With PBEsol, we obtain for the aluminum gallium oxide Al3GaO6 (#155) an energy relative to the R3 ordering of 6.807 meV per atom.